compound & symmetry & system & theory & remark & result & experiment \\
\hline
orthorhombic-II HfO2 & - & substitutional Ag on the Hf site, Ag doping level: 12.5% & TASK & - & theoretical widest band gap in the vicinity of the Fermi level 4.098 eV; theoretical highest occupied to lowest unoccupied eigenvalue gap 0.403 eV & undoped HfO2 (phase not stated): band gap = 5.65 eV (300 K) \\
Nb3Mo3CN5 & P3m1 & neutral N vacancy (site 5 of 5), 48-atom cell, from the pure elements & GGA-PBEsol & - & defect formation energy 2.00 eV & - \\
Ga4HgSb4Se & R3m & substitutional Al on the Ga site (site 4 of 4), 1 in every 16 substituted & HSE & doubtful: it includes the strain energy of another functional's geometry & ΔE_sub -0.05 eV & - \\
RuSr2H6 & Fm-3m & (110) facet, 10.6 Å thick & GGA-PBEsol & - & VBM depth below vacuum 3.93 eV & - \\
Fe5Ir & Cmmm & - & HSE & doubtful: it includes the strain energy of another functional's geometry & ΔH_f -0.18 eV atom⁻¹ & - \\
AgGaO2 & Pna21 & (100) surface, 5.5 Å film & SCAN+rVV10 & - & VBM depth below vacuum 5.92 eV & - \\
Ir4Ti4SiGe3 & Pm & - & r²SCAN & - & electronic DOS in a window of about ±0.4 eV centered on the Fermi energy 0.630 states/eV per atom; enthalpy of mixing ΔH_mix from the Pnma end members TiIrSi and TiIrGe -2.387 meV per atom & - \\
Ca6MoO8 & Fm-3m & neutral H interstitial, 30-atom cell, from the pure elements & GAM & doubtful: it includes the strain energy of another functional's geometry & defect formation energy 0.58 eV & - \\
NiNaO2 & P21/c & (010) facet, 7.5 Å thick & r²SCAN & - & work function φ 3.81 eV & - \\
L12 SnNi3 & Pm-3m & substitutional Na on the Ni site, 1 in every 24 substituted & HSE & - & electronic DOS in a window of about ±0.4 eV centered on the Fermi energy 0.340 states/eV per atom & - \\
OsFrF6 & R-3 & (11-20) facet, 4.0 Å thick & r2SCAN+D3(BJ)-ATM & - & net spin moment 0.38 Bohr magnetons per atom & - \\
MgSrBa2 & P4mm & neutral missing Ba atom (13-fold site), 32-atom supercell, elemental reference states & PET-MAD-S 1.6 (machine-learned potential) & - & defect formation energy 1.31 eV & - \\
Ga2Zn2Hf & Cmcm & (001) facet, 7.7 Å thick & GGA-PBEsol & - & electronic DOS in a window of about ±0.2 eV centered on the Fermi energy 0.515 states/eV per atom & - \\
Ta4CN & C2/m & - & r2SCAN+D3(BJ) & - & theoretical band gap 0.00 eV & - \\
ordered W0.75Mo0.25N & Pmn21 & (010) facet, 11.4 Å thick & HSE & - & theoretical band gap 0.00 eV & - \\
La3Ag3Zn8 & C2/m & neutral Zn-on-La antisite (site 1 of 2), 28-atom cell, from the pure elements & MACE-MPA-0 (machine-learned potential) & - & defect formation energy 1.95 eV & - \\
TiWO4 & P21212 & (010) facet, 9.9 Å thick & HSEsol & - & theoretical lowest direct band-gap energy E_dir 1.337 eV & - \\
Al7As6Sb & R3m & neutral H interstitial, 42-atom cell, from the pure elements & r²SCAN & - & defect formation energy 1.62 eV & - \\
hafnon (HfSiO4) & - & substitutional Ge on the Si site, 1 in every 8 substituted & GGA-PBEsol & - & theoretical widest band gap in the vicinity of the Fermi level 5.237 eV; theoretical highest occupied to lowest unoccupied eigenvalue gap 5.237 eV & undoped HfSiO4 (amorphous): band gap = 6.0 eV \\
FeCoPtNi & I-4m2 & (100) surface, 3.7 Å film & GGA-PBEsol & - & electronic DOS in a window of about ±0.2 eV centered on the Fermi energy 1.402 states/eV per atom; max. atomic spin moment m_s 3.040 Bohr magnetons & - \\
Rh14FeV & P4/mmm & neutral antisite Fe on the Rh sublattice (site 2 of 5), 32-atom supercell, elemental reference states & GGA-PBEsol & - & defect formation energy -0.36 eV & - \\
Mn3NbTi2 & P4/mmm & - & BEEF-vdW & - & cell volume per atom 13.6 Å3/atom & - \\
BeCs2O2 & C2/m & neutral interstitial H atom, calculated in a cell of 30 atoms & HSE & doubtful: the moment doesn't fit the electron count, so bands are partly filled on this k-mesh & theoretical widest band gap in the vicinity of the Fermi level 3.223 eV; theoretical highest occupied to lowest unoccupied eigenvalue gap 0.000 eV; total magnetization of the cell 0.750 Bohr magnetons; max. atomic spin moment m_s 0.036 Bohr magnetons & - \\
ordered Zr0.6Ti0.4S2 & C2/m & nanosheet, 2-layer slab & HISS & - & VBM depth below vacuum 7.23 eV & - \\